Calculated properties

Formula; Case; Theory; Remark; Result
polar orthorhombic ZrO2 (space group 29) with cation-site Be at 6.25% and compensating O vacancies on 3.12% of the O sublattice; σ = 0, Zr30Be2O62 SQS (one configuration), monodomain, direction 1 = longest axis, direction 3 = +P defined from the fluorite structure; HSE06 hybrid DFT; not checked against measurements; "stress-form piezoelectric constant (e33) -0.78 C/m2; stress-form piezoelectric constant (e31) -1.49 C/m2; stress-form piezoelectric constant (e32) -1.23 C/m2; stress-form piezoelectric constant (e15) -0.23 C/m2; stress-form piezoelectric constant (e24) 0.51 C/m2"
amorphous phase of In-Ga-Zn-O with 2:1:2 cation stoichiometry; "O vacancy (charge +1; the missing O was bonded to 1 In, 1 Ga and 1 Zn; nearest metals Ga at 1.8 Å, Zn at 1.9 Å, In at 2.4 Å, Zn at 3.3 Å and Zn at 3.4 Å)"; HSE06 hybrid DFT; "not checked against measurements; a learned potential made the glass"; energy measured from the midpoint of the two neighbouring charge states' energies (never thermodynamically stable if positive) 1.23 eV
gas-phase ion-pair formation e⁻ + Mo(MeCp)(CO)2(NO) → Mo(CO)2(NO)⁺ + MeCp⁻ + e⁻; -; B2GP-PLYP-D3(BJ)//ωB97X-D3(BJ); not checked against measurements; thermochemical threshold E_th(0 K) 10.42 eV
underdense amorphous InGaZnO4 of density 5.53 g/cm³; "O atom (neighbours Ga at 1.82 Å (which has 4 O), Ga at 1.89 Å (3 O), In at 2.06 Å (5 O); 3.01 Å from the defect) at an O vacancy (charge 0; the missing O was bonded to 2 In, 1 Ga and 1 Zn; nearest metals Ga at 1.4 Å, Zn at 1.6 Å, In at 2.5 Å, In at 2.9 Å and Ga at 3.1 Å)"; r2SCAN meta-GGA; "such values missed their lab check; a learned potential made the glass"; "¹⁷O quadrupole coupling C_Q (eQV_zz/h) 5.21 MHz; electric field gradient asymmetry parameter 0.38"
aqueous cleavage of the Si-C bond of Si(OH)3-C≡CH (a cluster model of a low-k film, as made or after a plasma) by HF; explicit solvation by 3 further H2O, 1 mol dm⁻³ etchant, by an associative mechanism; LC-ωPBE-D3(BJ)/SMD//B3LYP-D4; this method missed its lab check; "ΔG‡(25 °C, largest rise from reactants or any earlier minimum) 92.7 kJ/mol; log10 of the Eyring rate constant per bond (s⁻¹) at 25 °C and 1 M etchant -3.4"
boron-doped GaN, hexagonal BN-like polymorph with planarity enforced, 4.17% cation-site doping; 0 GPa, Ga46B2N48 quasirandom supercell, single configuration; r2SCAN+rVV10; -; "V per cation 22.17 Å³; axial ratio 1.489"
one H atom on free-standing graphene with a six-atom hole (one ring); -; r2SCAN+rVV10; barely checked against measurements; "energy required to remove the atom from its most stable site to the free-atom state 4.93 eV; energy relative to ½ H2 (at its deepest site) -2.61 eV; energy relative to an adatom on the pristine sheet (at its deepest site) -4.08 eV"
(101) surface of α-cristobalite SiO2 with a single-silanol density of 4.9 nm⁻²; "O atom (in C8H8O2Ru; bonded to C; accepting an H bond from O; one of 2 alike) of the adsorbed product of the step Ru(chd)(CO)3 → Ru(chd)(CO)2* + CO (chd = 1,3-cyclohexadiene), surface concentration Γ = 0.61 nm⁻²"; r2SCAN on r2SCAN+rVV10 geometries; the product may have lower forms; "Bader effective charge of oxygen in the ground state -1.20 e; atoms-in-molecules (AIM) charge on O with the core vacancy present and its charge counted -0.71 e; gain in QTAIM electron population of the adsorbate due to the core hole (exaggerates the charge transfer) 0.08; range of initial-state O 1s core-level shifts among like atoms (max − min) 0.25 eV"
TaNF3* → TaNF2* + F* on the N-terminated ε-TaN(10-11) surface; -; r2SCAN+rVV10//rev-vdW-DF2; this method puts whole depositions too far uphill; energy of reaction with all species adsorbed separately -0.49 eV
scission of surface-bound CCHCHCHCC into surface-bound CCHCHCHC and a carbon adatom on Ir(111); -; rev-vdW-DF2; this method missed its lab check; energy barrier for the surface reaction from the adsorbed initial state 0.90 eV
CrB-type HfNi; crystal structure from r2SCAN, cell edges a, c, b in order of increasing length; r2SCAN meta-GGA; -; Sharvin conductance per unit area through the (111) plane 0.560 ×10¹⁵ S/m²
CH3C(C)C(CH3)CHO(a) → CH3C(C)C(CH3)CO(a) + H(a) on the Ru(10-15) facet; -; harmonic transition-state theory on r2SCAN+rVV10//rev-vdW-DF2; the same calculation in rev-vdW-DF2 missed its lab check on barriers; "log10(k_f/s⁻¹) at 200 °C 8.0; log10(k_f/s⁻¹) at 300 °C 8.9; log10(k_f/s⁻¹) at 400 °C 9.6; 300 °C reverse rate constant per site at unit coverages, log10(k/s⁻¹) 3.4"
polar orthorhombic ZrO2 (space group 29) with a cation-site Sn fraction of 6.25%; no applied stress, one quasirandom Zr30Sn2O64 supercell, single-domain homogeneous reversal by way of the T phase (P4_2/nmc); HSE06 on r2SCAN+rVV10 geometries; -; calculated band gap E_g (at the transition state) 5.52 eV
Si(110), with one H on each top Si atom; reaction Si-H* + SiHCl3 → Si-Cl* + SiH2Cl2, 1.25 nm² cell; ωB97M-V//r2SCAN+rVV10; r2SCAN+rVV10 missed its lab check on barriers; "activation energy E_a referenced to the adsorbed state 2.10 eV; TS energy relative to separated reactants 1.75 eV"
amorphous Si3N4 with 4.3 NH2 and 4.3 NH per nm²; reacted W(CO)6 (inserted into a surface Si-N bond), coverage 0.86 per nm²; r2SCAN on r2SCAN+rVV10 geometries; "one small patch, and a learned potential made the glass; the surface is metastable, as it has a lower form; other products may be lower"; adsorbate-induced vacuum level shift relative to the adsorbate-free surface 1.74 eV
O vacancy plus 2 F near the a-SiO2/a-InGaZnO4 heterointerface, model 2; a-SiO2 side of interface 1, d = 0.4 Å; r2SCAN meta-GGA; "one site in one model; includes a wider rearrangement of the stack; not checked against measurements"; "energy gained by binding 2 separate interstitial F atoms from 5.4 Å into a-SiO2 (positive if bound), E_F at the top of the a-InGaZnO4 valence band 5.13 eV; binding energy, positive = bound, referenced to 2 separate F interstitial atoms 5.4 Å into the amorphous SiO2, at E_F = E_mid(a-InGaZnO4) 6.61 eV; binding energy (positive if bound) relative to 2 separate atoms of interstitial F 5.4 Å into the amorphous SiO2, Fermi level at the CBM of amorphous InGaZnO4 5.93 eV"